BaF6HgPd [C2, #5] by r2SCAN → electrons per atom (filled shells, Ba 5p) 6.0, band centre from the valence band top (filled shells, Ba 5p) -10.40 eV, electrons per atom (filled shells, Hg 5d) 9.8, band centre from the valence band top (filled shells, Hg 5d) -5.50 eV, electrons per atom (filled shells, Pd 4d) 8.4, band centre from the valence band top (filled shells, Pd 4d) -1.88 eV